First-principles data

formula & space group & theory & formation energy [eV per atom] & measured \\
\hline
C1 N2 Nb3 & P6₃/mcm, hexagonal & r²SCAN & -1.07 & - \\
Be5 Fe1 & P3̄m1, trigonal & r²SCAN & -0.09 & - \\
strontium hexafluorosilicate & P4/mnc, tetragonal & GGA-PBE & -3.50 & - \\
zirconium tetrachloride & P2/c, monoclinic & GGA-PBE & -1.87 & ZrCl4 (monoclinic, P2/c): formation enthalpy -980 kJ/mol \\
Fe6 Ge6 Li1 & P6/mmm, hexagonal & r²SCAN & -0.10 & - \\
In1 Lu1 Se2 & R3̄m, rhombohedral & r2SCAN+rVV10 & -1.44 & - \\
La3RuI3 & P21/m & r2SCAN+rVV10 & -1.27 & - \\
LuAlO3 & P63/mmc & r²SCAN & -3.53 & - \\
Cl3 Cr7 Se9 & P1, triclinic & r²SCAN & -0.96 & - \\
Na1 O1 Rb1 & Cmcm, orthorhombic & r2SCAN+rVV10 & -1.06 & - \\
AlVF6 & R-3 & r2SCAN+U & -3.53 & - \\
EuCu2 & Imma & r²SCAN & -0.11 & - \\
Cu2 Eu1 K1 Te4 & P4mm, tetragonal & r²SCAN & -0.79 & - \\
elpasolite Cs₂KLuF₆ & - & HSE & -3.44 & - \\
F3 Hg1 Tl1 & Pnma, orthorhombic & r²SCAN & -1.72 & - \\
manganese(III) phosphate & Cmcm, orthorhombic & GGA-PBE & -1.95 & - \\
In1 Sc1 Se2 & R3̄m, rhombohedral & r²SCAN & -1.36 & - \\
Fe2 Ge1 Ni3 O8 & R3̄m, rhombohedral & r²SCAN & -1.54 & - \\
Cs3MoO3 & C2/m & r²SCAN & -1.50 & - \\
In1 N1 Te1 Zn1 & Pna2₁, orthorhombic & r²SCAN & -0.24 & - \\
technetium mononitride & R3m, rhombohedral & r²SCAN & -0.09 & - \\
F4 In1 Na1 & P2₁/c, monoclinic & r²SCAN & -2.91 & - \\
Cl1 Ge2 Si7 & R3̄m, rhombohedral & r2SCAN+rVV10 & -0.16 & - \\
Zr2Au & I4/mmm & GGA-PBE & -0.43 & - \\